Simulation summary

formula; case; method; remark; result
trimethylsilylated α-cristobalite SiO2(101) (2.4 OSiMe3/nm², 2.4 OH/nm²); "F atom (in a molecule with no bond to the surface; bonded to Cl; accepting an H bond from O; one of 2 alike) of intact adsorbed ClF3, adsorption density 0.61 nm⁻²"; r2SCAN on r2SCAN+rVV10 geometries; "one of several forms of this termination; at best metastable, as a reacted form is lower"; "Bader charge on F in the ground state -0.53 e; q_Bader(F) with the core hole (hole charge included) 0.05 e; Bader electrons gained by the adsorbate upon core-hole creation (overestimates the charge transfer) 0.19; spread of the F 1s initial-state shifts across like atoms (highest minus lowest) 0.37 eV"
hydroxylated (-111) surface of monoclinic ZrO2 with 4.5 bridging OH groups per nm²; "F atom (bonded to C; one of 3 alike) of intact adsorbed CF3COOH, adsorption density 0.75 nm⁻²"; r2SCAN on r2SCAN+rVV10 geometries; "at best metastable, as a reacted form is lower; a bond of the surface opens"; "Bader charge on F in the ground state -0.66 e; q_Bader(F) with the core hole (hole charge included) 0.07 e; Bader electrons gained by the adsorbate upon core-hole creation (overestimates the charge transfer) 0.14; spread of the F 1s initial-state shifts across like atoms (highest minus lowest) 0.11 eV"
hydroxylated m-HfO2(-111) with 2.3 terminal OH, 2.3 bridging OH and 2.3 H2O per nm²; "F atom (bonded to Hf of the surface; accepting an H bond from O) of reacted XeF2 (split into Xe (with no bond to the surface) and 2 × F (on Hf)), adsorption density 0.76 nm⁻²"; r2SCAN on r2SCAN+rVV10 geometries; other products may be lower; "Bader charge on F in the ground state -0.76 e; q_Bader(F) with the core hole (hole charge included) 0.01 e; Bader electrons gained by the adsorbate upon core-hole creation (overestimates the charge transfer) 0.22"
bare wurtzite ZnO(10-10); "F atom (bonded to Mo, and to Zn of the surface; one of 3 alike) of intact adsorbed MoF6, coverage 0.75 per nm²"; r2SCAN on r2SCAN+rVV10 geometries; "at best metastable, as a reacted form is lower; a bond of the surface opens"; "Bader charge on F in the ground state -0.69 e; q_Bader(F) with the core hole (hole charge included) -0.02 e; Bader electrons gained by the adsorbate upon core-hole creation (overestimates the charge transfer) 0.27; spread of the F 1s initial-state shifts across like atoms (highest minus lowest) 0.14 eV"
Al2O3 (amorphous, bare surface); "F atom (in CF; bonded to C) of reacted CF2 (split into CF (on Al and O) and F (on Al)), adsorption density 0.90 nm⁻²"; r2SCAN on r2SCAN+rVV10 geometries; "one small patch, and a learned potential made the glass; other products may be lower"; "Bader charge on F in the ground state -0.65 e; q_Bader(F) with the core hole (hole charge included) 0.07 e; Bader electrons gained by the adsorbate upon core-hole creation (overestimates the charge transfer) 0.30"